Simulation summary

- Y4SbBi3 in P2/c, No. 13, Se_{Bi} defect (site 3 of 3), 1 of 12 replaced: r2SCAN+SOC (remark: doubtful) density of states within about 0.4 eV of the Fermi energy 0.187 states/eV per atom
- HfTiSb in P4/nmm, neutral Ti vacancy, 24-atom cell: PBEsol density of states within about 0.4 eV of the Fermi energy 0.696 states/eV per atom
- Nb3Se4 in P63/m, No. 176: SOGGA11 density of states within about 0.4 eV of the Fermi energy 0.452 states/eV per atom
- Au3Cu12Zn10Ag2 in C2, No. 5, widely separated impurity pair: HSE06 (remark: doubtful) density of states within about 0.4 eV of the Fermi energy 0.255 states/eV per atom